Computed values

La2Cu3Ga2 intermetallic (space group C2/m) was studied in r2SCAN, where its bare conduction-electron plasma energy Ep equals 3.28 eV, its minimum principal-axis bare plasma energy ħω_p,min equals 2.44 eV, its lowest plasmon frequency equals 12.52 eV, its LSPR quality factor −ε′/ε″ (λ = 633 nm) equals 0.46, its solar absorptivity of the opaque material equals 40 % and its luminous transmittance of a 10 nm thick film equals 32 %.
Within r2SCAN, HfMnIr2 (space group P4/mmm) is found to have a size of the spin moment per manganese atom with spin-orbit interaction included of 3.88 μB.
Fe2W Laves phase was studied in r2SCAN, where its μ_0M_s equals 1.56 T and its DOS spin polarization at EF equals -10 %.
Within r2SCAN, Sr3Mg3Sn8 (space group Immm) is found to have a Drude plasma energy ħΩ_p of 4.34 eV, a square root of the mean-square Fermi velocity of 7.50 ×10⁵ m/s, a ρ0λ product of 20.6 ×10⁻¹⁶ Ω m², a ħω_p,min of 3.48 eV, a maximum Drude plasma frequency of 4.96 eV and a ρλ product along the best axis of 17.2 ×10⁻¹⁶ Ω m².
Cu2SrGeP (space group I4mm) was studied in r2SCAN, where its mean Bader charge on strontium atoms equals 1.38 e, its mean Bader charge on copper atoms equals 0.03 e, its mean Bader charge on germanium atoms equals -0.44 e and its mean Bader charge on phosphorus atoms equals -1.00 e.
Within r2SCAN, Ba6Si2Bi (space group Immm) is found to have a density of states at the Fermi level of 0.27 per eV per atom.
In the lab, UOF4 (phase not stated) shows a formation enthalpy of -1924.6 kJ/mol (298.15 K). α-UOF4 was studied in r2SCAN, where its E_above_hull equals 27 meV/atom, its atomisation energy per atom equals 5.43 eV/atom, its crystal density equals 5.63 g/cm³ and its energy of formation including the spin-orbit interaction equals -3.487 eV/atom.
NbMo3Fe8 intermetallic (space group P3m1) was studied in r2SCAN, where its modulus of rigidity equals 108 GPa, its Young's modulus (Y) equals 275 GPa, its Poisson's ratio (μ) equals 0.27, its crystal density equals 8.65 g/cm³, its inverse volume compressibility equals 199 GPa and its universal anisotropy index (5G_V/GR + KV/KR − 6) equals 0.03.